r2SCAN+SOC predicts that TiTa2VC2 (Pm) has a formation energy of -0.7 eV/atom.
BEEF-vdW predicts that Bi3AsS2Se4 (Cm) has a formation energy of -0.3 eV/atom.
optB88-vdW predicts that HfAu4Ag (C2/m) (remark: doubtful: it includes the strain energy of another functional's geometry) has a formation energy of -0.3 eV/atom.
r2SCAN+rVV10 predicts that Ta2SrBaN2O4 (I4mm) has a formation energy of -2.7 eV/atom.